Simulation summary

With r2SCAN+rVV10, we obtain for C6O2F4 (P21/c, monoclinic) a lattice energy UL of 97.1 kJ mol⁻¹.